DFT results

Calculations on YSn3 [Fm-3m] (on the lattice of YCd3) with r2SCAN yield a density of states N(E) averaged over approximately E_F ± 0.2 eV of 0.699 states/eV per atom, a C11 of 16.06 GPa, a C12 of 171.1 GPa and a C44 of 7.40 GPa. Calculations on cubic InGd [Pm-3m, No. 221] with PBEsol+SOC yield a total magnetic moment per atom of 3.57 Bohr magnetons per atom. With PBEsol, we obtain for cubic ordered In0.5Ga0.5 [Pm-3m, No. 221] a ρ of 7.048 g cm⁻³, a nearest-neighbor distance averaged over all atoms of 3.045 Å, an a-axis length of 3.516 Å and an average Ga-site bond length (8 nearest neighbors) of 3.045 Å. Calculations on monoclinic ordered TlGaS0.25Se1.75 [Pm, No. 6] (biaxial ε_∥ = +1%, (001) plane) with rev-vdW-DF2 yield an a-axis length of 6.921 Å, a cell length b of 3.970 Å, a lattice parameter c of 16.18 Å, a ρ of 6.279 g cm⁻³, a nearest-neighbor distance averaged over all atoms of 2.545 Å and a min. S–1NN distance of 2.619 Å. Calculations on monoclinic ZrGeSiO6 [P2, No. 3] (under 5 GPa) with HSE06@PBE yield a calculated electronic band gap of 6.54 eV. With PW91, we obtain for orthorhombic InSc2YN4 [Cccm, No. 66] (remark: doubtful: it includes the strain energy of another functional's geometry) a relative energy E_rel (reference: I4/mmm ordering) of -30.49 meV/atom. Calculations on RhCo3 [P-6m2] (+2.4% uniaxial strain along [0001]) with PBEsol yield a total magnetic moment per atom of 0.00 Bohr magnetons per atom. Calculations on a freestanding sheet of NbSTe with PBE yield a calculated electronic band gap of 0.00 eV. With PET-OMat-S (machine-learned potential), we obtain for tetragonal Ni3Co3FeMn [P-4m2, No. 115] (biaxial ε_∥ = +3.6%, (001) plane) an atomic volume of 11.4 Å³ per atom. With revPBE, we obtain for tetragonal AgPtZr2 [P4/mmm, No. 123] a density of states N(E) averaged over approximately E_F ± 0.2 eV of 1.020 states/eV per atom and a mean Fermi speed of 3.761 10⁵ m/s. With PBE, we obtain for rhombohedral ordered Sc0.5Ga0.5N [R-3m, No. 166] an orientationally averaged electronic relative permittivity ε_r,∞ of 8.895. Calculations on trigonal Al4Ti8CN3 [P-3m1, No. 164] (biaxial ε_∥ = +1%, (0001) plane) with CHGNet 0.3.0 (machine-learned potential) yield an atomic volume of 13.6 Å³ per atom. Calculations on orthorhombic TiSrO3 [Imma, No. 74] (biaxial ε_∥ = -0.8%, (001) plane) with r2SCAN+rVV10 (remark: doubtful) yield a hole effective mass m_h* harmonically averaged over directions of 1.424 m₀. Calculations on WMoS4 [P-6m2] with PET-OMAD-S+D3(BJ) (machine-learned potential) (remark: without LO-TO splitting) yield a highest-frequency Γ mode without LO–TO splitting of 468 cm-1. With r2SCAN, we obtain for hexagonal MgTe [P63mc, No. 186] (under 4.5 GPa) a hole effective mass m_h* harmonically averaged over directions of 0.512 m₀. With optB88-vdW, we obtain for cubic HgPd3C [Pm-3m, No. 221] (remark: doubtful: it includes the strain energy of another functional's geometry) a ΔE_f of 0.04 eV per atom.